DFT results

1. Ti4CO (No. 109): r²SCAN ΔH_f -1.41 eV atom⁻¹
2. Sb4CuNiC2S4 (No. 8): r²SCAN electronic DOS in a window of about ±0.4 eV centered on the Fermi energy 0.416 states/eV per atom